Calculated properties

compound; case; theory; remark; C_Q(¹⁷O) [MHz]
InGaZnO₄ (amorphous); "O atom (bonded to 2 In and 1 Ga; 4.00 Å from the defect) at an O vacancy (charge +2; the missing O was bonded to 2 In and 1 Zn; nearest metals In at 2.2 Å, Ga at 2.4 Å, Zn at 2.7 Å, Ga at 3.0 Å and In at 3.0 Å)"; LAK on r2SCAN geometries; "such values missed their lab check; a learned potential made the glass"; 4.90